Computed values

When a neutral missing Ge atom (next to 2 Ge and 6 Pt) in ordered PtGe0.375Si0.625 (Pm) (32 atoms per supercell) is calculated with r²SCAN, the density of states within about 0.4 eV of the Fermi level is 0.232 states/eV per atom. We ran optB88-vdW on a neutral native S interstitial in NbMo3S8 (P-6m2) (36 atoms per supercell) and found that its density of states within about 0.4 eV of the Fermi level is 0.192 states/eV per atom. We ran PBE on F substituting for O in rutile-type RuO2 (25% F-doped) and found that its density of states within about 0.4 eV of the Fermi level is 0.513 states/eV per atom. We ran r²SCAN on Bi substituting for Ta in ordered Ta0.4Nb0.6C (R-3m) (site fraction 1/8) and found that its density of states within about 0.4 eV of the Fermi level is 0.304 states/eV per atom. When Hf3CN2 (P-3m1) is calculated with r²SCAN, the density of states within about 0.4 eV of the Fermi level is 0.249 states/eV per atom. We ran PBEsol on Fe substituting for Co (site 2 of 2) in C14 TaCo2 (P63/mmc) (12.5% Fe) and found that its density of states within about 0.4 eV of the Fermi level is 1.332 states/eV per atom, its spin polarisation near the Fermi level is -2.45 % and its largest spin moment on one atom is 1.010 μB. We ran PBE on Nb substituting for Ta in HfTaSe4 (P-3m1) (site fraction 1/4) and found that its density of states within about 0.4 eV of the Fermi level is 0.356 states/eV per atom. We ran PBEsol on Ni substituting for Si in ZrCuSiAs (P4/nmm) (12.5% Ni-doped) and found that its density of states within about 0.4 eV of the Fermi level is 0.255 states/eV per atom. We ran r²SCAN on Co2NiRuSi8 (Pmm2) and found that its density of states within about 0.4 eV of the Fermi level is 0.319 states/eV per atom. When a neutral missing P atom in BaPd2PAs (P4/mmm) (30 atoms per supercell) is calculated with PBEsol (remark: doubtful), the density of states within about 0.4 eV of the Fermi level is 0.478 states/eV per atom. We ran r²SCAN on anti-CdI2-type Ag2O and found that its density of states within about 0.4 eV of the Fermi level is 0.532 states/eV per atom. When C substituting for Ge (next to 1 Si and 3 Sn) in SnSiGe2 (R3m) (6.25% C) is calculated with LDA, the density of states within about 0.4 eV of the Fermi level is 0.077 states/eV per atom. When a neutral missing Ta atom in TaMoN (P4/nmm) (24 atoms per supercell) is calculated with PBE, the density of states within about 0.4 eV of the Fermi level is 0.383 states/eV per atom. We ran r²SCAN on rock-salt YSe (remark: doubtful) and found that its density of states within about 0.4 eV of the Fermi level is 0.446 states/eV per atom. We ran PBE on Sc substituting for Nb in NbWS4 (P-6m2) (site fraction 1/4) and found that its density of states within about 0.4 eV of the Fermi level is 0.273 states/eV per atom. When Hf substituting for Sc in Sc4Ir7Si6 (Im-3m) (site fraction 1/8) is calculated with AM05, the density of states within about 0.4 eV of the Fermi level is 0.427 states/eV per atom. When Si11C (Cm) is calculated with GFN1-xTB (tight binding), the density of states within about 0.4 eV of the Fermi level is 0.109 states/eV per atom. When Y2CuGa8 (Cmmm) is calculated with r²SCAN, the density of states within about 0.4 eV of the Fermi level is 0.323 states/eV per atom. We ran PBEsol on In3B2AlSb6 (P2) and found that its density of states within about 0.4 eV of the Fermi level is 0.102 states/eV per atom. We ran r²SCAN on Zr substituting for Hf in cubic Laves phase HfZn2 (site fraction 1/8) and found that its density of states within about 0.4 eV of the Fermi level is 0.900 states/eV per atom. When Nb6PbSi (Pm-3) is calculated with r²SCAN (remark: doubtful: the average over energy may be far from the value at the Fermi level itself, and can even change the other way), the density of states within about 0.4 eV of the Fermi level is 0.964 states/eV per atom. When Nb substituting for W (site 2 of 2) in ordered W0.5Mo0.5N (P3m1) (site fraction 1/8) is calculated with PBE+rVV10L, the density of states within about 0.4 eV of the Fermi level is 0.408 states/eV per atom. We ran PBE on a neutral missing Sn atom in AgSnSe2 (R-3m) (28 atoms per supercell) and found that its density of states within about 0.4 eV of the Fermi level is 0.368 states/eV per atom. We ran r²SCAN on a neutral missing O atom in IrO2 (P4_2/mnm) (24 atoms per supercell) and found that its density of states within about 0.4 eV of the Fermi level is 0.461 states/eV per atom. We ran optB88-vdW on CuAl4 (Immm) and found that its density of states within about 0.4 eV of the Fermi level is 0.394 states/eV per atom. We ran r²SCAN on B substituting for C in Si2CGe (P-4m2) (12.5% B) and found that its density of states within about 0.4 eV of the Fermi level is 0.168 states/eV per atom. When Co3Pd (Pmm2) is calculated with r²SCAN, the density of states within about 0.4 eV of the Fermi level is 0.786 states/eV per atom, the spin polarisation near the Fermi level is -67.87 % and the largest spin moment on one atom is 2.053 μB. When Al substituting for Si in ScNbSi (Fmmm) (12.5% Al) is calculated with r²SCAN, the density of states within about 0.4 eV of the Fermi level is 0.613 states/eV per atom. When Y2AlSnSi2 (P-1) is calculated with AM05, the density of states within about 0.4 eV of the Fermi level is 0.403 states/eV per atom. When VCr3 (Fm-3m) is calculated with PBEsol, the density of states within about 0.4 eV of the Fermi level is 0.599 states/eV per atom, the Drude plasma energy (mean over directions) is 6.726 eV and the resistivity times mean free path, ρλ (mean over directions) is 6.585 10⁻¹⁶ Ω m². In the lab, Fe0.5Ni0.5 (alloy, Fm-3m) shows an ordered moment of 2.6 μB (for Fe, neutron diffraction and magnetometry). When FeNi (R-3m) is calculated with PBEsol, the density of states within about 0.4 eV of the Fermi level is 1.088 states/eV per atom, the spin polarisation near the Fermi level is -38.00 % and the largest spin moment on one atom is 2.413 μB. When Zn substituting for Co in Fe5Co2 (Fmmm) (12.5% Zn-doped) is calculated with PBEsol, the density of states within about 0.4 eV of the Fermi level is 0.960 states/eV per atom, the spin polarisation near the Fermi level is -21.80 %, the net spin moment of the cell is 60.54 μB and the largest spin moment on one atom is 2.579 μB.